Calculated properties

## TiIrZn2 (space group Pmmn)
r2SCAN results
bulk modulus: 167 GPa